Simulation summary

formula	space group	system	method	remark	result
Nb5Ge	Cmmm	-	TPSS	doubtful: it includes the strain energy of another functional's geometry	E_f -0.18 eV per atom
Al₂Ru₃Ta	P4/mmm, tetragonal	-	HISS	-	average volume per atom 13.9 A^3/atom
HfRuZr	I4mm, tetragonal	-	PBEsol	-	θ_D from the mean sound velocity 317.1 K
AgMgSrZn	R3m, rhombohedral	-	HSE06	-	E_f -0.19 eV per atom
Ga₅N₄	R3̄m, rhombohedral	-	rVV10	-	average volume per atom 11.2 A^3/atom
AsGa₃InN₃	P3m1, trigonal	-	r2SCAN	-	average volume per atom 14.9 A^3/atom
BiIn2SbTe6	Pm	-3% biaxial strain in the (001) plane	r2SCAN+D3(BJ)	-	distance from In to its farthest first-shell neighbor 3.096 Å; relative change in the (001) interplanar spacing 3.038 %
AuPd₄Sc	F4̄3m, cubic	-	PBEsol+SOC	-	N(E) within ~0.2 eV of E_F 0.642 states/eV per atom